Simulation summary

## K2BaSnI6 (space group R3)
SCAN0 results
calculated bandgap: 4.47 eV

## CaCdZnO3 (space group P21/m)
GGA-PBEsol results
remark: doubtful
direction-averaged hole mass m_h (harmonic mean): 1.390 mₑ

## rhombohedral Ba₂Mg₃Al (space group R3̄m)
GGA-PBEsol results
ΔE_f: -0.12 eV/atom

## trigonal InAl₂P₂Sb (space group P3m1)
GGA-PBEsol results
Debye characteristic temperature from elastic data: 291.8 K

## HfTi2Te6 (space group P-31m)
rVV10 results
DOS near E_F (about ±0.2 eV): 0.502 states/eV per atom

## monoclinic Ca₄PCl₅ (space group C2/m)
PET-OMat-S (machine-learned potential) results
remark: without LO-TO splitting
highest-frequency Γ mode without LO–TO splitting: 288 cm-1

## SnTiMoS5Se (space group Cm)
r²SCAN+rVV10 results
calculated bandgap: 0.00 eV

## Li2RbPS4 (space group I-42m)
SOGGA results
ε(0): 7.4

## cubic PdAl₂ (space group Fm3̄m), +4.5% [110]/[001] shear strain
HSE06 hybrid DFT results
DOS near E_F (about ±0.2 eV): 0.327 states/eV per atom
average v_F: 12.32 10⁵ m/s
strain energy per atom: 5.241 meV per atom
shear stress τ: 1.979 GPa

## cubic Hf₂Ir₆C (space group Fm3̄m)
OFR2 results
DOS near E_F (about ±0.2 eV): 0.426 states/eV per atom

## rhombohedral GeCl₃ (space group R3̄)
r²SCAN+D3(BJ) results
minimum optical phonon frequency ω_min at the Γ point (imaginary modes negative): 35.56 cm-1

## CsKCdO2 (space group C2/m)
WC results
remark: doubtful
direction-averaged hole mass m_h (harmonic mean): 2.044 mₑ

## tetragonal Cu₄Si (space group I4/m)
MACE-MPA-0 (machine-learned potential) results
volume: 11.9 Å3/atom

## Y3HfO (space group Pm-3m)
DFT-LDA results
DOS near E_F (about ±0.2 eV): 1.081 states/eV per atom

## Pb2SnBr6 (space group R-3m)
rVV10 results
remark: without LO-TO splitting
highest-frequency Γ mode without LO–TO splitting: 153 cm-1

## tetragonal CaCoMnGe₂ (space group I4̄m2)
r2SCAN meta-GGA results
remark: doubtful
magnetic moment: 0.46 μB per atom